First-principles data

r2SCAN+SOC run on iridium (R-3m), (11-20) facet, film thickness 10.8 Å finished: density of states within about 0.2 eV of the Fermi level = 1.132 states/eV per atom
SevenNet-0 (machine-learned potential) run on magnesium nickel phosphide (MgNi₄P₂) (R-3m) finished: volume = 12.8 Å³/atom
DFT (PBEsol) run on BaPdAg₂ intermetallic (R-3m) (remark: without LO-TO splitting) finished: highest zone-center phonon = 180 cm-1
DFT (PBEsol) run on PdSnF6 (P-31c), Bi substituting for Pd, 25% Bi (remark: doubtful: the average over energy may be far from the value at the Fermi level itself, and can even change the other way) finished: density of states within about 0.4 eV of the Fermi level = 0.457 states/eV per atom
r2SCAN meta-GGA run on C2 N2 Ti5 V3 (Cm), (010) facet, film thickness 3.4 Å (remark: doubtful: the cells may be in different spin or electronic states, so their differences needn't come from the stated change) finished: surface energy = 2.56 J/m2
AM05 run on LaZnPO (P4/nmm), (101) surface, 10.9 Å film (remark: doubtful: it includes the strain energy of another functional's geometry) finished: surface energy = 0.97 J/m2
r2SCAN meta-GGA run on Ba₆CaMg intermetallic (I4/mmm), (100) facet, film thickness 6.4 Å finished: density of states within about 0.2 eV of the Fermi level = 1.086 states/eV per atom
PBEsol+U run on copper(II) hexafluorozirconate (C2/m) finished: magnetic moment = 0.12 μB/atom